First-principles data

Zr3NiRhPdAl3 [P-6]; r2SCAN; electric field gradient V_zz at Zr: 3.46 ×10²¹ V/m²; electric field gradient asymmetry η at the zirconium nucleus: 0.38; absolute value of the nuclear quadrupole coupling constant of zirconium: 14.7 MHz; highest Zr NQR frequency: 4.30 MHz; electric field gradient V_zz at Ni: 3.42 ×10²¹ V/m²; electric field gradient asymmetry η at the nickel nucleus: 0.00